First-principles data

## wolfram in Im-3m, No. 229, random distribution of V on the W sublattice, concentration of 25.0 per 100 host sites
LDA on PBEsol geometries results
density of states at the Fermi level: 0.43 states/(eV atom)

## adsorbate-free Rh(111), Cl atom (bonded to 3 Rh of the surface) of reacted SiHCl3 (split into Cl2Si (on Rh), H (on Rh) and Cl (on Rh)), coverage 1.01 × 10¹⁴ cm⁻²
r2SCAN on r2SCAN+rVV10 geometries results
remark: other products may be lower
Bader charge of Cl (ground state): -0.40 e
Bader charge of Cl (with the core hole, counting its charge): -0.01 e
adsorbate's gain of Bader electrons with the core hole (which overstates the charge transfer): 0.66

## Al<sub>3</sub>Ir in P6<sub>3</sub>/mmc, No. 194, Na<sub>3</sub>As-type, (0001)[-12-10] shear, other stress components relaxed
r2SCAN results
true shear stress (at 1.4% shear strain): 0.83 GPa
true shear stress (at 3.5% shear strain): 2.07 GPa
true shear stress (at 7% shear strain): 4.07 GPa
true shear stress (at 10.5% shear strain): 6.00 GPa
true shear stress (at 14% shear strain): 7.88 GPa
true shear stress (at 17.5% shear strain): 9.46 GPa

## zinc-blende InP in F-43m, Si on In's site next to a vacancy of In, charge -1, C1 symmetry, local vibrational mode: the 6th highest of 7, in a phonon gap
r2SCAN results
angle of the motion from a ⟨111⟩ direction (for the defect's Si): 16 degrees

## reaction AlH3(N(CH3)3)* → AlH2(N(CH3)3)* + H* on Al-terminated θ-CuAl2(001) precovered with 6.2 I per nm², lateral cell area: 1.46 nm²
r2SCAN+rVV10//rev-vdW-DF2 results
remark: the same calculation in rev-vdW-DF2 missed its lab check on clean surfaces' barriers; the layer rearranges into a higher form than its reference, and a lower one may exist
activation barrier from the adsorbed reactant: 0.77 eV

## zinc-blende GaAs in F-43m, vanadium (V, which isn't a vacancy) on Ga's site, charge 0, spin 1, about Td symmetry, nucleus: As with 3 Ga at 2.45 to 2.46 Å and 1 V at 2.47 Å, 2.47 Å from the atom with the most spin, mean of 4 alike
HSE06 results
remark: the isotropic part lacks core polarization; in a test radical the isotropic part was over 25% off the all-electron value
isotropic ⁷⁵As hyperfine coupling a: -53.4 MHz
axial ⁷⁵As hyperfine coupling b (A∥ = a + 2b): -8.48 MHz

## amorphous oxide of In and Zn in the atomic ratio 1:1, In atom (with a share of the trapped electrons; neighbours O at 2.14, 2.18, 2.25 and 2.38 Å; nearest metal In at 3.00 Å; 1.71 Å from the defect) at an O vacancy with one H 2.2 Å away (charge -1; as H on metal; the missing O was bonded to 2 In and 1 Zn; the metals nearest to the vacant site are Zn at 1.7 Å, In at 1.7 Å, In at 1.9 Å, Zn at 3.1 Å and Zn at 3.5 Å)
r2SCAN results
remark: not checked against measurements; a learned potential made the glass; it may ionize in a larger cell; metals trap two of the electrons, and in HSE06 such forms are almost never as stable as charge +1; without the cell's charged background, about 0.2 eV higher per unit of positive charge; with the core hole its sign may differ
initial-state In 1s binding-energy shift (relative to its element's mean in the defect-free film): 0.17 eV
initial-state In 1s binding-energy shift (relative to the same atom without the defect): 0.41 eV

## monoclinic gallium sesquioxide, complex of an O vacancy and a C substitutional on O (V<sub>O</sub>–C<sub>O</sub>), at O sites with 4 Ga neighbors (average 2.01 Å) and 3 Ga neighbors (average 1.87 Å), spin moment 0 μB in the +2 charge state and 1 μB in the +1 charge state, with the +1 charge state in a metastable structure
HSE06 results
remark: one charge is never the lowest (negative U); one vibration describes it poorly; from an extrapolated curve; such barriers missed their lab check, and real ones can be far lower
classical capture barrier from the configuration-coordinate curves (electron capture at charge +2): 0.37 eV
Marcus capture barrier (electron capture at charge +2): 0.20 eV